Computed values

We ran PBE0-D3(BJ) on gaseous AlH2Cp and found that its electric dipole moment is 1.76 D, its HOMO eigenvalue is -6.46 eV, its theoretical HOMO-LUMO gap (E$_{LUMO}$ − E$_{HOMO}$) is 6.19 eV, its zero-point vibrational energy (ZPVE) is 255.1 kJ/mol and its standard molar entropy S°_m(298 K) is 329 J/(mol K).
When gaseous Mo(C20H30Si)H2 (C20H30Si has SMILES Cc1c(C)c(C)[c-]([Si](C)(C)[c-]2c(C)c(C)c(C)c2C)c1C) (from the crystal with space group P-1, 4 formula units per primitive cell, hypothetical packing copied from the W analogue) is calculated with rev-vdW-DF2, the dipole moment is 0.84 D and the d$_{avg}$(Mo–C) is 2.294 Å.
We ran ωB97M-V without VV10//ωB97X-D3(BJ) on gaseous SiEt2Cl2 (name: dichlorodiethylsilane) and found that its dipole moment is 2.33 D.
We ran ωB97M-V without VV10//ωB97X-D3(BJ) on gaseous Ga(OMe)2 (name: dimethoxogallium) and found that its dipole moment is 2.32 D.
When gaseous Sn(tBu)2(C5H4NSe)2 (C5H4NSe has SMILES [Se-]c1ccccn1) (from the crystal with space group C2, 1 formula unit per primitive cell) is calculated with rev-vdW-DF2, the dipole moment is 4.04 D, the harmonic wavenumber of the lowest-frequency vibrational mode is 27 cm-1, the d$_{avg}$(Sn–Se) is 2.671 Å and the d$_{avg}$(Sn–C) is 2.265 Å.
We ran ωB97M-V without VV10//ωB97X-D3(BJ) on gaseous ReI (name: rhenium monoiodide) (remark: a ground state's spin is unsure) and found that its dipole moment is 2.10 D.
We ran ωB97M-V without VV10//ωB97X-D3(BJ) on gaseous SiH2(OH2) (name: aquadihydridosilicon) and found that its dipole moment is 4.22 D.
We ran PBE0-D3(BJ) on gaseous Mg(SiMe3)2 and found that its dipole moment is 0.00 D, its HOMO energy, E$_{HOMO}$ is -5.46 eV, its theoretical frontier orbital energy gap is 4.40 eV, its zero-point vibrational energy (ZPVE) is 582.4 kJ/mol, its absolute entropy at 298 K (standard state) is 550 J/(mol K) and its harmonic IR peak position of the most intense band is 848 cm-1.
When gaseous CH2C(O)OH is calculated with ωB97X-D3(BJ), the dipole moment is 1.79 D.
We ran PBE0-D3(BJ) on gaseous [Cd(OtBu)2]2 and found that its dipole moment is 0.13 D, its HOMO energy, E$_{HOMO}$ is -6.81 eV, its theoretical frontier orbital energy gap is 5.61 eV, its zero-point vibrational energy (ZPVE) is 1314.4 kJ/mol, its absolute entropy at 298 K (standard state) is 830 J/(mol K) and its harmonic IR peak position of the most intense band is 1226 cm-1.
When a pair of neutral Cs and Tl atoms in vacuum (lowest electronic state found, positive if the Tl end is positive) is calculated with scalar-relativistic r²SCAN, the electric dipole moment μ(r = 0.4 Å) is -1.47 D, the electric dipole moment μ(r = 0.45 Å) is -2.06 D, the electric dipole moment μ(r = 0.5 Å) is -2.05 D, the electric dipole moment μ(r = 0.6 Å) is -2.39 D, the electric dipole moment μ(r = 0.7 Å) is -0.58 D and the electric dipole moment μ(r = 0.8 Å) is 1.42 D.
When gaseous Si(CF3)(NMe2)3 is calculated with PBE0-D3(BJ), the dipole moment is 3.16 D, the HOMO energy, E$_{HOMO}$ is -6.42 eV, the theoretical frontier orbital energy gap is 6.09 eV, the zero-point vibrational energy (ZPVE) is 691.9 kJ/mol, the absolute entropy at 298 K (standard state) is 584 J/(mol K) and the harmonic IR peak position of the most intense band is 2992 cm-1.
We ran scalar-relativistic r²SCAN on a pair of neutral Ge and La atoms in vacuum (lowest electronic state found, positive if the La end is positive) and found that its electric dipole moment μ(r = 1.3 Å) is 5.16 D, its electric dipole moment μ(r = 1.4 Å) is 4.29 D, its electric dipole moment μ(r = 1.5 Å) is 3.59 D, its electric dipole moment μ(r = 1.6 Å) is 3.53 D, its electric dipole moment μ(r = 1.8 Å) is 4.92 D and its electric dipole moment μ(r = 2 Å) is 4.48 D.
When gaseous Zn(OMe) (name: methoxozinc) is calculated with ωB97M-V without VV10//ωB97X-D3(BJ), the dipole moment is 1.64 D.
When gaseous Ni(tmeda)(acac)2 (from the crystal with space group Pc, 2 formula units per primitive cell) is calculated with rev-vdW-DF2, the dipole moment is 2.55 D, the d$_{avg}$(Ni–O) is 2.016 Å and the d$_{avg}$(Ni–N) is 2.180 Å.
We ran ωB97M-V without VV10//ωB97X-D3(BJ) on gaseous MoCl2 (name: molybdenum dichloride) and found that its dipole moment is 2.71 D.
When gaseous C2F6 (name: hexafluoroethane) is calculated with ωB97M-V without VV10//ωB97X-D3(BJ), the dipole moment is 0.00 D and the electronic contribution to the mean static polarizability is 4.87 Å³.
We ran PBE0-D3(BJ) on gaseous CCl2 and found that its dipole moment is 1.10 D, its HOMO energy, E$_{HOMO}$ is -7.57 eV, its theoretical frontier orbital energy gap is 4.23 eV, its zero-point vibrational energy (ZPVE) is 10.9 kJ/mol, its absolute entropy at 298 K (standard state) is 265 J/(mol K) and its harmonic IR peak position of the most intense band is 790 cm-1.
We ran PBE0-D3(BJ) on gaseous Ir(EtCp)(CO)2 and found that its dipole moment is 4.15 D, its HOMO energy, E$_{HOMO}$ is -5.92 eV, its theoretical frontier orbital energy gap is 5.21 eV, its zero-point vibrational energy (ZPVE) is 415.8 kJ/mol, its absolute entropy at 298 K (standard state) is 467 J/(mol K) and its harmonic IR peak position of the most intense band is 2069 cm-1.
We ran ωB97M-V without VV10//ωB97X-D3(BJ) on gaseous V(O)H (name: hydridooxovanadium) and found that its dipole moment is 4.50 D.
When gaseous HfCl4(PH3) is calculated with PBE0-D3(BJ), the dipole moment is 4.46 D, the HOMO energy, E$_{HOMO}$ is -8.53 eV, the theoretical frontier orbital energy gap is 6.55 eV, the zero-point vibrational energy (ZPVE) is 82.9 kJ/mol, the absolute entropy at 298 K (standard state) is 445 J/(mol K) and the harmonic IR peak position of the most intense band is 373 cm-1.
We ran ωB97X-D3(BJ) on gaseous IrH2Cp(CO) and found that its dipole moment is 3.24 D.
When gaseous ScCl3(NH3) is calculated with PBE0-D3(BJ), the dipole moment is 5.55 D, the HOMO energy, E$_{HOMO}$ is -8.64 eV, the theoretical frontier orbital energy gap is 7.05 eV, the zero-point vibrational energy (ZPVE) is 110.4 kJ/mol, the absolute entropy at 298 K (standard state) is 392 J/(mol K) and the harmonic IR peak position of the most intense band is 434 cm-1.
When gaseous AlH2(iBu) is calculated with PBE0-D3(BJ), the dipole moment is 1.02 D, the HOMO energy, E$_{HOMO}$ is -7.48 eV, the theoretical frontier orbital energy gap is 6.21 eV, the zero-point vibrational energy (ZPVE) is 351.4 kJ/mol, the absolute entropy at 298 K (standard state) is 355 J/(mol K) and the harmonic IR peak position of the most intense band is 1897 cm-1.